Computed values

At the PBE0-D3(BJ)/SMD//B3LYP-D4 level, the aqueous cleavage of the Si-O bond of Si(C(CH3)3)(OH)2-OSiH3 (a cluster model of a low-k film or a silane's monolayer) by water (helped by H3PO4) (associative pathway, 3 additional explicit waters, etchant concentration 1 mol/L) (remark: this method missed its lab check; in ωB97M-V/SMD it lies below a neighboring minimum, so is no barrier from that side) shows a free energy of activation from the separated reactants to the first transition state at 25 °C (Si–O bond formation with 2 hydrogen transfers) of 108.7 kJ/mol.
According to ωB97M-V/C-PCM//B3LYP-D4, the Si-C bond scission of SiF3-C2H5 by water in aqueous solution (cluster model of an as-made or plasma-exposed low-k film) (3 additional explicit water molecules, pure water, associative mechanism) (remark: this method missed its lab check; in ωB97M-V/SMD it lies below a neighboring minimum, so is no barrier from that side) has an activation free energy from the separated reactants to the first transition state (Si–O bond formation) at 25 °C of 36.8 kJ/mol.
According to r2SCAN-D4/SMD//B3LYP-D4, HF-induced Si-Br cleavage in Si(SiH3)3-Br (halogen-etched Si cluster model, aqueous) (associative pathway, 4 additional explicit waters, etchant concentration 1 mol/L) (remark: this method missed its lab check; no saddle was found, so a constrained structure stands in for it; in ωB97M-V/SMD it lies below a neighboring minimum, so is no barrier from that side) has a ΔG at 25 °C from the separated reactants to the first transition state (Si–F bond formation with hydrogen transfer) of 30.0 kJ/mol.
According to ωB97M-V/SMD//B3LYP-D4, Si-H bond cleavage in SiH(SiH3)2-H (Si cluster model) by aqueous HF (associative pathway, 4 additional explicit waters, etchant concentration 1 mol/L) (remark: this method missed its lab check; no saddle was found, so a constrained structure stands in for it) has an activation free energy from the separated reactants to the first transition state (Si–F bond formation) at 25 °C of 76.6 kJ/mol.
According to ωB97M-V/C-PCM//B3LYP-D4, F⁻-induced Ge-Si bond rupture with NH4⁺ present in the GeH2(OH)-SiH3 cluster model of SiGe in aqueous media (extra explicit H2O: 3, etchant: 1 mol/L, preassociated, mechanism: associative) (remark: this method missed its lab check; no saddle was found, so a constrained structure stands in for it) has an activation free energy from the separated reactants to the first transition state (Ge–F bond formation) at 25 °C of 49.7 kJ/mol and a free energy of the second transition state (Ge–Si bond breaking) relative to the isolated reactants at 25 °C of 133.3 kJ/mol.
At the ωB97M-V/C-PCM//B3LYP-D4 level, the aqueous-phase Si-C oxidation of Si(OH)2F-CH2SiH3 (cluster model of either SiC or SiCO) by H2O2 (reactants plus 3 explicit H2O, etchant conc. 1 M, multistep oxidative route) (remark: this method missed its lab check; in ωB97M-V/SMD it lies below a neighboring minimum, so is no barrier from that side) shows a ΔG at 25 °C from the separated reactants to the first transition state (Si–O bond formation with hydrogen transfer) of 59.2 kJ/mol.
According to ωB97M-V/SMD//B3LYP-D4, the aqueous cleavage of the Si-N bond of Si(SiH3)3-NHSiH3 (a cluster model of silicon-rich nitride) by water (3 additional explicit water molecules, pure water, associative mechanism) (remark: this method missed its lab check; in ωB97M-V/SMD it lies below a neighboring minimum, so is no barrier from that side) has a free energy of activation from the separated reactants to the first transition state at 25 °C (Si–O bond formation with 2 hydrogen transfers) of 102.1 kJ/mol and a relative Gibbs energy of TS2 (Si-N cleavage and H transfer, 25 °C, separated reactants = 0) of 97.3 kJ/mol.
According to ωB97M-V/SMD//B3LYP-D4, aqueous oxidation of an edge SiF2-Si linkage in an H-terminated 10-atom Si cluster that represents the (100) surface, by H2O2 in the presence of HF (3 extra waters included explicitly, relative to the preassociated etchant at 1 M, multistep oxidation path) (remark: this method missed its lab check; in ωB97M-V/SMD it lies below a neighboring minimum, so is no barrier from that side) has a ΔG at 25 °C from the separated reactants to the first transition state (Si–O bond formation with hydrogen transfer) of 37.7 kJ/mol.
According to LC-ωPBE-D3(BJ)/SMD//B3LYP-D4, the aqueous oxidation of the Ge-Si bond of GeH2-Si on an edge of a ten-atom cage cut from silicon and capped with H, as on a (100) face, with Si elsewhere (a cluster model of SiGe) by H2O2 (3 further explicit waters, etchant at 1 mol/L, multistep oxidation) (remark: this method missed its lab check; in ωB97M-V/SMD it lies below a neighboring minimum, so is no barrier from that side) has a free energy of activation from the separated reactants to the first transition state at 25 °C (Si–O bond formation with 2 hydrogen transfers) of 105.2 kJ/mol.
At the DLPNO-CCSD(T)/CBS//B3LYP-D4 plus ωB97M-V/SMD solvation level, the aqueous-phase oxidation of SiF3-SiH3 (a model cluster for silicon) by ClO⁻ at the Si-Si bond (reactants plus 3 explicit H2O, etchant conc. 1 M, multistep oxidative route) (remark: this method missed its lab check; no saddle was found, so a constrained structure stands in for it) shows a ΔG at 25 °C from the separated reactants to the first transition state (Si–O bond formation with hydrogen transfer) of 47.1 kJ/mol.
At the ωB97M-V/SMD//B3LYP-D4 level, H3PO4-mediated hydrolysis of the Si-O bond in the Si(CH2OH)(OH)2-OSiH3 cluster (low-k film or silane monolayer model) in aqueous solution (associative pathway, 3 additional explicit waters, etchant concentration 1 mol/L) (remark: this method missed its lab check; in ωB97M-V/SMD it lies below a neighboring minimum, so is no barrier from that side; a structure keeps a stray imaginary mode) shows a ΔG at 25 °C from the separated reactants to the first transition state (Si–O bond formation with hydrogen transfer) of 69.0 kJ/mol.
According to r2SCAN-D4/SMD//B3LYP-D4, the reaction of H3O⁺(aq) with the InP model cluster In(OH)2(H2O)-PH2 that hydrolyzes the In–P bond (3 additional explicit water molecules, 1 M etchant, hydrolysis) (remark: this method missed its lab check; includes the metal's uptake of water; the metal may hold too few waters) has a first-TS Gibbs energy measured from the separated reactants, 3 H transfers, 25 °C of 32.6 kJ/mol, a Gibbs free energy of the intermediate (bond intact, no new ligand other than water on the metal) relative to the separated reactants at 25 °C of -17.0 kJ/mol and a relative free energy of the product complex (PC) at 25 °C, with the sum of the isolated reactants set to zero of -14.7 kJ/mol.